Task: estimate the r2SCAN+rVV10 result for tetragonal Ca$_{4}$Bi$_{4}$WO$_{13}$ (space group P4/m).
Answer: formation energy -2.19 eV per atom

Q: What does HSE06+D3 give for Ge2As2S6ClF (space group P3)?
A: The formation energy is -0.55 eV per atom.

Q: What does r2SCAN+rVV10 give for cubic KAcTe$_{2}$ (space group Fd$\bar{3}$m)?
A: The formation energy is -1.76 eV per atom.

Q: What does r2SCAN give for hexagonal LuNi$_{3}$Rh$_{3}$As$_{4}$ (space group P$\bar{6}$m2)?
A: The formation energy is -0.61 eV per atom.